Simulation summary

An As atom (bonded to 3 Pt of the surface) of reacted AsH3 (split into As (on Pt) and 3 × H (on Pt)) on bare (111)-oriented platinum surface (coverage 0.94 per nm²) was studied in r2SCAN ΔSCF on r2SCAN+rVV10 geometries (remark: its lab check passed, but had no case like this; its calibration, in a metal, may not carry over; other products may be lower), where its As 3d5/2 binding energy (referenced to the Fermi level, calibrated to one measured line) equals 41.00 eV. The etch step *ReF4 + *F → ReF5(g) (the Re is an adatom, and takes F from the terrace) on Re(0001) with 8.6 F/nm² on the terrace (1.05 nm² cell) was studied in rev-vdW-DF2//r2SCAN+rVV10 (remark: not checked against measurements; the reference surface relaxed to a lower form; the surface rearranged as it relaxed), where its activation energy equals 0.55 eV and its reverse activation energy from the adsorbed products equals 0.47 eV. Substitutional rhodium on the zirconium site in monoclinic zirconium dioxide in P2_1/c (charge 0, spin 1/2, about C1 symmetry, nucleus: Zr with 7 O at 2.07 to 2.27 Å, 3.61 Å from the atom with the most spin) was studied in HSE, where its Voronoi spin population of the atom equals 0.002 electrons, its local s-channel spin population (PAW-sphere projection) equals 0.001 electrons, its Np↑ − Np↓ in the atom's PAW sphere equals 0.001 electrons and its d-projected spin magnetization within the atom's PAW sphere equals 0.001 electrons. Within r²SCAN, an O atom (bonded to 3 In; 3.72 Å from the defect) at an O vacancy holding two H (charge 0; as two H on metals; the missing O was bonded to 3 In and 1 Zn; nearest metals In at 2.0 Å, In at 2.1 Å, Zn at 2.5 Å, In at 2.6 Å and Zn at 3.2 Å) in amorphous In-Ga-Zn oxide (In:Ga:Zn = 2:1:3) (remark: not checked against measurements; a learned potential made the glass; with the core hole its sign may differ) is found to have an O 1s binding energy shift in the initial-state approximation, relative to the O mean in the pristine film of -0.27 eV and a change in the atom's initial-state O 1s binding energy on introducing the defect of 0.04 eV. Within r²SCAN, Hf on Si's site near the interface of monoclinic HfO2(001) on amorphous SiO2 (2.6 Å into the amorphous SiO2 from interface 2, at a site bonded to 4 O, Fermi level at the VBM of monoclinic HfO2, against hcp Hf and Si) (remark: one site in one model; includes a wider rearrangement of the stack; its depth differs with its charge; not checked against measurements) is found to have a ΔHf (q = +2) of -2.08 eV. Within a collision-limit estimate on CCSD(T)//PBE0-D3(BJ), the gas-phase reaction Hf(NiPr2)(OMe)3 → Hf(OMe)3 + NiPr2 (remark: not checked against measurements) is found to have a common logarithm of an upper bound on the high-pressure-limit rate constant in s⁻¹ at 200 °C of -21.3, a common logarithm of an upper bound on the high-pressure-limit rate constant in s⁻¹ at 300 °C of -14.0 and a common logarithm of an upper bound on the high-pressure-limit rate constant in s⁻¹ at 400 °C of -8.8. Within r2SCAN on HSE06 geometries, the gold–bismuth complex (Au(Si)–Bi(Si)) in silicon (charge +1, spin 3/2, about C3v symmetry, nucleus: Bi with 3 Si at 2.62 Å and 1 Au at 2.75 Å, part of the defect, 2.75 Å from the atom with the most spin) (remark: the ground state is unsure; the isotropic part lacks core polarization) is found to have an A_iso(²⁰⁹Bi) of 641 MHz and a b for ²⁰⁹Bi (A∥ = a + 2b) of 75.5 MHz. Within optB88-vdW on rev-vdW-DF2 geometries, an ordered monolayer of the phosphonic acid C12H27O3P (R-PO(OH)2 → RPO3H* + H*, R = dodecyl, H* on a surface anion) on bare rutile SnO2(110) (remark: this kind of calculation missed its lab check; sensitive to the slab's thickness; at one density or more, not every molecule is bonded to the surface; at one density or more, a proton has passed between the heads, so the equation gives their average form; at one density or more, protons moved, so the layer isn't quite the equation's product) is found to have a surface coverage that minimizes the energy per molecule (out of 2.33, 3.11 and 4.66) of 2.33 molecules/nm². Within RPBE ΔSCF on r2SCAN+rVV10 geometries, a C atom (in C2H6Ga; bonded to 3 H and Ga; one of 2 alike) of the adsorbed product of the step GaMe3 → GaMe2* + Me* on bare Al(111) (coverage 0.91 per nm²) (remark: not checked against measurements; the product may have lower forms) is found to have a work-function-corrected C 1s BE shift (adsorbate-free surface Φ added) relative to C coordinated to 3 H and one Ga in trimethylgallium (TMG) vapor of -2.09 eV. polar orthorhombic (Pca21) HfO2 with Al on 3.12% of the cation sites and P on 3.12% of the cation sites (stress-free, one quasi-random Hf30AlPO64 cell, single domain, axis 1 the long one and 3 along the polarization as counted from fluorite) was studied in r2SCAN+rVV10 (remark: not checked against measurements; a more distorted form of the stress-free polar phase is lower), where its elastic modulus C44 equals 85 GPa, its elastic modulus C55 equals 78 GPa and its elastic modulus C66 equals 117 GPa. The copper–silicon complex (Cu(Ga)–Si(As)) in gallium(III) arsenide (charge -1) was studied in r²SCAN (remark: such values missed their lab check, which had only other elements; one k-point can split like atoms by about 0.3 eV), where its mean initial-state Ga 2p binding energy shift of 2 atoms at 3.0 Å from the defect centre, relative to the pristine crystal equals -0.54 eV, its initial-state Ga 2p core-level shift ΔEB with respect to the perfect crystal for the atom at 3.1 Å from the defect centre equals -0.60 eV, its mean initial-state Ga 2p binding energy shift of 4 atoms at 4.2 Å from the defect centre, relative to the pristine crystal equals -0.38 eV, its mean initial-state Ga 2p binding energy shift of 2 atoms at 4.8 Å from the defect centre, relative to the pristine crystal equals -0.12 eV and its initial-state Ga 2p core-level shift ΔEB with respect to the perfect crystal for the atom at 4.9 Å from the defect centre equals -0.20 eV. The carbon–sulfur complex (C(O)–S(O)) in monoclinic hafnia in P2_1/c (charge -1, spin 1/2, on the O site with 4 Hf at a mean 2.20 Å and the O site with 3 Hf at a mean 2.08 Å, about C1 symmetry, nucleus: Hf with 5 O at 2.04 to 2.35 Å, 1 C at 2.17 Å and 1 S at 2.54 Å, 2.17 Å from the atom with the most spin) was studied in DD-PBE0 on HSE06 geometries (remark: this charge is never the stable one), where its Voronoi spin population of the atom equals 0.021 electrons.